Computed values

MACE-MPA-0 (machine-learned potential) run on orthorhombic In2O3 (space group Fdd2) finished: E_f = -1.60 eV per atom [lab value: In2O3 (cubic, Ia-3): formation enthalpy -925.79 kJ/mol (298.15 K)]